Calculated properties

the reaction HCOOH* → HCO* + OH* on Ru(10-15) precovered with 8.9 O per nm², 1.35 nm² cell | harmonic transition-state theory on RPBE//rev-vdW-DF2 (remark: the barrier may be too high, as the path starts above the reactants' lowest state; the layer rearranges into a higher form than its reference, and a lower one may exist; the search may have missed a lower arrangement of the layer; any barrier to entering the layer is left out) | log10 of the probability of reaction per impinging gas molecule at 300 °C, provided the layer does not block it: -16.2
uncovered (111) face of platinum, C atom (bonded to 3 F and C; C-F 1.33 to 1.35 Å, C-C 1.53 Å) of intact adsorbed hexafluoroacetylacetone (enol), surface coverage 0.94 nm⁻² | PBEsol ΔSCF on r2SCAN+rVV10 geometries (remark: its lab check passed, but had no case like this) | BE(C 1s) relative to the Fermi edge with single-line experimental calibration: 290.71 eV
Hf1 O4 Zr1 (Pc), (Ta_{Hf} + H_{i}) complex, polar orthorhombic phase, Hf and Zr in alternate (001) planes, charge +1, spin 1/2, about C1 symmetry, nucleus: O with 1 Ta at 2.08 Å, 2 Zr at 2.13 to 2.26 Å and 1 Hf at 2.30 Å, 2.08 Å from the atom with the most spin | PBEsol on HSE06 geometries (remark: this charge is never the stable one) | ¹⁷O isotropic hyperfine coupling constant: 1.81 MHz | ¹⁷O anisotropic HFCC A_aniso (A∥ = A_iso + 2A_aniso): -2.11 MHz | CQ(¹⁷O): -1.48 MHz | site spin magnetisation (Voronoi-cell integration): 0.020 electrons
wurtzite GaN, (Ca_{Ga} + Mn_{Ga}) complex, lowest-energy configuration for each charge state | HSE06 (remark: not checked against measurements) | CTL (0/-1) referenced to the valence band edge, cell volume changed hydrostatically by -1.5%: 1.432 eV | CTL (0/-1) referenced to the valence band edge, cell volume changed hydrostatically by +1.5%: 1.341 eV | Fermi level above EV at which the stable charge state changes between 0 and -1, with -2% biaxial strain in the (001) plane: 1.388 eV | Fermi level above EV at which the stable charge state changes between 0 and -1, with +2% biaxial strain in the (001) plane: 1.180 eV | (0/-1) charge transition level above the VBM at -1% strain under uniaxial stress along [100], most favorable defect orientation: 1.371 eV | (0/-1) charge transition level above the VBM at +1% strain under uniaxial stress along [100], most favorable defect orientation: 1.361 eV
gaseous LaH(OiPr)2, name: hydridodiisopropoxolanthanum | binary-encounter-Bethe (BEB) theory on Hartree-Fock orbitals with an ωB97M-V threshold (remark: not checked against measurements) | total electron ionization cross section at 10 eV: 0.570 Å² | total electron ionization cross section at 12 eV: 1.47 Å² | total electron ionization cross section at 15 eV: 3.69 Å² | total electron ionization cross section at 20 eV: 8.88 Å² | total electron ionization cross section at 30 eV: 16.4 Å² | total electron ionization cross section at 50 eV: 23.1 Å²
monoclinic ZrO2 (P21/c), (C_{O} + Sr_{Zr}) complex, charge +1, spin 1/2, on the O site with 3 Zr at a mean 2.09 Å, about C1 symmetry, nucleus: Zr with 6 O at 2.00 to 2.30 Å and 1 C at 2.43 Å, 2.43 Å from the atom with the most spin | HSE06 (remark: this charge is never the stable one; the isotropic part lacks core polarization) | b(⁹¹Zr) (axial hf coupling, A∥ = a + 2b): -5.66 MHz
Zr-O cleavage reaction in the wet etch of Zr silicate by aqueous OH⁻ (model cluster Zr(OSiH3)2(OH)-OSiH3), extra explicit H2O: 3, etchant: 1 mol/L, reaction type: hydrolysis | ωB97M-V/C-PCM//B3LYP-D4 (remark: this method missed its lab check; the vibrations don't confirm a saddle; includes the metal's uptake of water; the metal may hold too few waters; forms with a further bridge, which can be much lower, were left out) | ΔG(separated reactants → TS) at 25 °C for Zr–O rupture: -34.5 kJ mol⁻¹
silicon vacancy (V_Si) near the interface of SiO2 with (001)-oriented Si0.5Ge0.5 coherently strained to silicon, in the Si0.5Ge0.5, 4.9 Å away from interface 1, site bonded to 2 germanium and 2 silicon atoms | HISS (remark: one site in one model; a nearby site is lower; a lower state of another sort isn't counted; a broken-symmetry spin state; the same calculation in HSE06 missed its lab check) | spacing of the (q/q−1) and (q+1/q) charge transition levels, U_eff = ε(q/q−1) − ε(q+1/q), at q = 0: 0.67 eV | spacing of the (q/q−1) and (q+1/q) charge transition levels, U_eff = ε(q/q−1) − ε(q+1/q), at q = -1: 0.40 eV
a Ge dangling bond (backed by three Ge) near the interface of GeO2 on Ge(001), 0.9 Å into the Ge from interface 1, total charge 0, reaction: among the atoms of Ge• + NH3, a step that breaks Ge-Ge and N-H and forms Ge-H and Ge-N | LC-ωPBE (remark: one path at one site in one model; an end point may not be fully relaxed; may include a change elsewhere in the stack; not checked against measurements) | initial-state energy on the reaction path, measured from the bare neutral dangling bond and isolated NH3: -0.16 eV
α-cristobalite SiO2(101) with a single-silanol density of 4.9 nm⁻², band of the torsion of OH bonded to Hf (one mode per cell) at the reacting site after the step O-HfCl(OH)2* + H2O → O-Hf(OH)3* + HCl (earlier: HfCl4 binds at O-H and loses Cl as HCl, then H2O replaces the grafted group's Cl with OH, releasing HCl (twice)), cell area 1.6 nm² | r2SCAN+rVV10 (remark: not checked against measurements; the product may have lower forms; less sure, as it couples to atoms that were held) | absolute IR intensity A per cell (E-field perpendicular to the surface): 26 km/mol
hydroxylated α-Al2O3(0001) slab carrying 15.3 bridging OH groups per square nanometer of surface, Cl atom (in Cl2Zr; bonded to Zr; one of 2 alike) of the adsorbed product of the step O-H* + O-ZrCl3* → (O)2ZrCl2* + HCl (earlier: ZrCl4 binds at O-H and loses Cl as HCl), surface coverage 0.73 nm⁻² | PBEsol ΔSCF on r2SCAN+rVV10 geometries (remark: its lab check passed, but had no case like this; the product may have lower forms) | Cl 2p3/2 core-level binding energy (CLBE, from the surface's pre-adsorption vacuum level, aligned to one measured peak): 202.61 eV
gaseous SeO2Br, name: bromodioxoselenium | G0W0@ωB97X-D3(BJ)//ωB97X-D3(BJ) (remark: not checked against measurements) | binding energy of occupied level 7, counted from the highest, with levels of like energy grouped: 12.6 eV | binding energy of occupied level 8, counted from the highest, with levels of like energy grouped: 12.6 eV | binding energy of occupied level 9, counted from the highest, with levels of like energy grouped: 13.0 eV | binding energy of occupied level 10, counted from the highest, with levels of like energy grouped: 15.1 eV | binding energy of occupied level 11, counted from the highest, with levels of like energy grouped: 15.4 eV | binding energy of occupied level 12, counted from the highest, with levels of like energy grouped: 15.8 eV
cubic Sc2O3 (Ia-3), Vac_{Sc}, at the Sc site with 6 O neighbors (average distance 2.12 Å), spin moment 1 μB in the 0 charge state and 0 μB in the -1 charge state | DD-r2SCAN (remark: one charge is never the lowest (negative U); such values missed their lab check) | structural relaxation energy of the q = 0 state from the atomic positions of the q = -1 state: 1.57 eV | Huang–Rhys factor S for relaxation in charge state 0 from the geometry of charge state -1: 28 | effective phonon energy at charge 0, 0/-1 configuration coordinate: 51 meV | structural relaxation energy of the q = -1 state from the atomic positions of the q = 0 state: 1.64 eV | Huang–Rhys factor S for relaxation in charge state -1 from the geometry of charge state 0: 31 | effective phonon energy at charge -1, 0/-1 configuration coordinate: 49 meV
clean Al(111) single-crystal surface, ordered monolayer of the amine C6H7N (R-NH2 → RNH2*, R = phenyl), coverage 4.84 molecules nm⁻², 2 per surface cell | BEEF-vdW on rev-vdW-DF2 geometries (remark: not checked against measurements) | WF of the uncoated surface: 4.28 eV
reaction Si(OH)3(OB(OH)2) + H2O2 → B(OH)3 + Si(OH)3(OOH) in aqueous solution, 1 mol dm⁻³ in pure water, undissociated forms, no explicit solvent | r2SCAN-D4/SMD//B3LYP-D4 (remark: checked against only a few measurements) | reaction free energy at 25 °C: 10.6 kJ mol⁻¹
amorphous oxide of In and Ga in the atomic ratio 1:2, O atom (neighbours Ga at 1.85 Å (which has 5 O), Ga at 1.91 Å (6 O), In at 2.07 Å (6 O)), melt-quench model no. 1, without defects, 1 eV smearing, energy calibration from the experimental ZnO peak position | LAK with a full core hole on r2SCAN geometries (remark: such values missed their lab check; a learned potential made the glass) | photon energy of the 5th of 5 absorption maxima at the oxygen K edge: 544.9 eV
3C-GaP, (Si_{Ga} + Si_{Ga}) complex, defect charge +1, electron spin 1/2, point symmetry close to C_2v | PBEsol on HSE06 geometries | total net spin on gallium atoms: 0.29 electrons | total net spin on phosphorus atoms: 0.44 electrons | total net spin on silicon atoms: 0.28 electrons
bare (111) slab of bixbyite-phase In2O3, surface In atom (bonded to 5 O; 0.9 Å below the adsorbate-free surface's top heavy atom) beside intact adsorbed MoF6, surface coverage 0.56 nm⁻² | PBEsol ΔSCF on r2SCAN+rVV10 geometries (remark: its lab check passed, but had no case like this; partly dissociated, with a bond stretched by over 18%; its calibration, in a metal, may not carry over; at best metastable, as a reacted form is lower; a bond of the surface opens) | In 3d5/2 core-level binding energy (CLBE, from the surface's pre-adsorption vacuum level, aligned to one measured peak): 449.38 eV
amorphous oxide of Ga and Zn in the atomic ratio 1:1, Ga atom (bonded to 4 O; to 5 O without the defect; 2.10 Å from the defect) at an O vacancy (charge +2; the missing O was bonded to 1 Ga and 3 Zn; nearest metals Ga at 2.1 Å, Zn at 2.7 Å, Zn at 2.8 Å, Zn at 2.9 Å and Ga at 3.2 Å) | r²SCAN (remark: not checked against measurements; a learned potential made the glass; includes a lasting rearrangement of the glass; without the cell's charged background, about 0.2 eV higher per unit of positive charge; with the core hole its sign may differ) | initial-state contribution to the Ga 1s binding energy shift from the average over Ga atoms in the defect-free film: 0.21 eV | Ga 1s binding energy shift in the initial-state approximation, relative to the same atom without the defect: 0.30 eV
uncovered (110) face of molybdenum, gain peak (mostly the Si-H stretch of SiH bonded to three Mo) in the infrared difference spectrum (after less before, reacting groups only, field normal to the surface, 20 cm-1 line width) of the step Si2H6 → SiH3* + SiH3*, cell area 1.1 nm² | r2SCAN+rVV10 (remark: such values missed their lab check in r2SCAN+rVV10; the product may have lower forms) | band position (harmonic approximation): 2194 cm^-1
O vacancy with added H and F near the interface of SiO2 on Si(001) (model 2), at a depth of 0.8 Å in the Si from interface 1 | r²SCAN (remark: one site in one model; not checked against measurements) | reaction energy for passivation exchanging atoms with gas-phase H2 and F2, Fermi level at mid-gap of Si, exothermic negative: -3.80 eV | passivation reaction energy (negative if exothermic) from HF (Fermi level at mid-gap of Si): -0.99 eV
Ru1 Si1 (Pm-3m), Sb_{Ru}, chemical potentials bounded by the elemental phases or spontaneous vacancy formation, competing compounds not considered | RPBE on r2SCAN geometries (remark: not checked against measurements; may not be converged with the cell's size) | Sb impurity formation energy in the Ru-rich limit, referenced to bulk Sb: 5.62 eV | Sb impurity formation energy in the Si-rich limit, referenced to bulk Sb: 5.15 eV
(001) SnF4, ligand transfer F* + BCl3 → Cl* + BFCl2, which hands Cl to a top Sn atom (originally bonded to 6 F; already with 2 Cl in place of as many F), 1.65 nm² surface cell | transition-state theory on RPBE//r2SCAN+rVV10 (remark: r2SCAN+rVV10 missed its lab check on barriers; this method's largest rise lies between other states) | base-10 logarithm of the forward rate per unoccupied site in s⁻¹, from the gas at 1 Torr, 150 °C: -8.8 | base-10 logarithm of the forward rate per unoccupied site in s⁻¹, from the gas at 1 Torr, 250 °C: -7.1 | base-10 logarithm of the forward rate per unoccupied site in s⁻¹, from the gas at 1 Torr, 350 °C: -5.8
Fd-3m Si_(1−x)N_x with x = 0.463% (2.3×10²⁰ substitutional N atoms per cm³), non-SOC calculation, ordered array of charge-neutral dopants, undoped r2SCAN cell parameters, dopant point group 3m | r²SCAN (remark: not checked against measurements; another form is close in energy, and other methods may prefer it) | energy shift of the lowest minority-spin split CBM level relative to the undoped host: -0.068 eV | share of the minority-spin CBM spectral weight carried by the lowest split level: 35 % | shift of the second-lowest minority-spin CBM-derived level upon doping: 0.012 eV | 2nd-lowest Ec sublevel spectral weight (minority spin): 48 % | minority-spin ΔECB of the third-lowest split conduction band edge level on doping: 0.185 eV | spectral weight of the third-lowest component of the split conduction band edge, spin minority: 15 %
clean Co(0001) single-crystal surface, ordered monolayer of the carboxylic acid C13H10O2 (R-COOH → RCOO* + ½ H2, R = biphenyl-4-yl), coverage 3.17 molecules nm⁻², 1 per surface cell | r2SCAN+rVV10 on rev-vdW-DF2 geometries (remark: not checked against measurements) | per-molecule reaction energy ΔEr (from the uncoated surface and gaseous reactant, ΔEr < 0 favorable): -1.62 eV | WF of the uncoated surface: 5.14 eV
elementary step CH3CH2C* → CH3CHC* + H* at the Si/Ti-terminated (0001) surface of Ti5Si3 | RPBE//rev-vdW-DF2 (remark: the program warned about an electronic state; the barrier may be too low, as DFT didn't follow the whole path) | forward activation barrier from the adsorbed reactant: 0.88 eV
amorphous InGaZnO4 of low density (5.53 g/cm³), O atom (neighbours Ga at 1.87 Å (which has 4 O), In at 2.02 Å (5 O), In at 2.14 Å (5 O)), defect-free, quenched sample 5, rearranged to a lower form, 1 eV broadening, energy scale calibrated to ZnO's measured peak | r2SCAN with a full core hole (remark: not checked against measurements; a learned potential made the glass) | O K-edge XAS peak cross-section (1st of 4 peaks): 0.85 Mb | peak absorption cross section at the oxygen K edge (2nd peak out of 4): 0.87 Mb | oxygen K-edge X-ray absorption cross section at peak 3 of 4: 0.86 Mb | O K-edge absorption cross section at the 4th of 4 peaks: 0.41 Mb
amorphous In-Ga-Zn oxide (In:Ga:Zn = 4:1:1), O atom (bonded to 2 In, 1 Ga and 1 Zn; 2.91 Å from the defect) at an O vacancy holding one H (charge +1; as H on metal; the missing O was bonded to 2 In and 1 Ga; nearest metals Ga at 1.7 Å, In at 2.4 Å, In at 2.6 Å, In at 3.3 Å and In at 3.6 Å) | r²SCAN (remark: such values missed their lab check; a learned potential made the glass) | ¹⁷O quadrupole coupling C_Q (eQV_zz/h): -3.36 MHz | electric field gradient asymmetry parameter: 0.81
dissociation of adsorbed NiCl2 into adsorbed NiCl and adsorbed Cl on Ni-terminated δ-Ni2Si(100), axes ordered b < a < c, at a CH3 precoverage of 7.6 nm⁻², surface cell area 1.05 nm² | harmonic transition-state theory on RPBE//rev-vdW-DF2 (remark: the saddle has no imaginary mode on a rigid slab; the layer rearranges into a higher form than its reference, and a lower one may exist; the search may have missed a lower arrangement of the layer) | log10 of the probability of reaction per impinging gas molecule at 300 °C, provided the layer does not block it: -11.5
Si46N32C26H28 model of a-SiCN:H at 21 at% H, reaction Si-H + HBr → Si-Br + H2 of one molecule with one Si-H bond, single 1.5 Å bond chosen as typical, d(Si–H) = 1.50 Å and d(Si–C) = 1.78, 1.82, 1.97 Å at the attacked Si, leaving H coordinated to 1 Si | r2SCAN+rVV10 (remark: this method missed its lab check on reaction energies; the glass is a bond-switching model; this glass's gap and easiest reactions may be those of defects) | Gibbs energy of reaction ΔrG (25 °C, by-product as a free gas, all partial pressures 1 bar): -0.85 eV | Gibbs energy of reaction ΔrG (400 °C, by-product as a free gas, all partial pressures 1 bar): -0.74 eV | Gibbs energy of reaction ΔrG (900 °C, by-product as a free gas, all partial pressures 1 bar): -0.64 eV
vacant oxygen site near the boundary between amorphous SiO2 and the (-201) face of β-phase Ga2O3, 5.1 Å into the amorphous SiO2 from interface 1, total charge 0, reaction: Si-Si + H2 → Si-H + H-Si | r²SCAN (remark: one path at one site in one model; the reactants have a lower arrangement; not checked against measurements) | initial-state energy relative to the isolated neutral site and gas-phase H2: 0.47 eV
an O vacancy with added NH near the interface of monoclinic HfO2(001) on amorphous SiO2, 0.7 Å into the monoclinic HfO2 from interface 1 | HSE06 (remark: one site in one model; the passivant doesn't stay bonded at the defect; not checked against measurements) | binding energy (positive if bound) relative to a free NH radical (Fermi level at the CBM of monoclinic HfO2): 7.71 eV